When ordered In₀.₅Ga₀.₅AlO₃ (R3, #146) (5 GPa) is calculated with PBEsol, the lowest zone-centre optic mode frequency (negative when imaginary) is 162.8 cm⁻¹, the average electronic part of the relative permittivity is 3.900, the zero-frequency electronic refractive index (directional average) is 1.975 and the signed birefringence (nε − nω) is -0.010.